DFT results

## tetragonal Cu3 Fe1 (P4/mmm), biaxially strained by +2.4% in the (001) plane
EAM (force field) results
remark: doubtful
strain-induced change in total energy: 2.592 meV/atom
avg. in-plane stress (+ = tension): 1.197 GPa

## trigonal Mg1 O6 Zn5 (P3m1), biaxially strained by -2% in the (0001) plane
CHGNet 0.3.0+D3(BJ) (machine-learned potential) results
strain-induced change in total energy: 5.344 meV/atom
avg. in-plane stress (+ = tension): -3.609 GPa

## wurtzite AlN (P6_3mc), (0001) in-plane biaxial strain of +1.5%, no out-of-plane cell relaxation
DFT (PBEsol) results
static k value: 9.0
measured: unstrained AlN (P63mc): static permittivity 8.8 (at 10 GHz)

## orthorhombic Mg1 O2 Sn1 (Imma), ε_[010] = +1%, uniaxial
HSE06@PBE results
calculated Eg^dir: 2.562 eV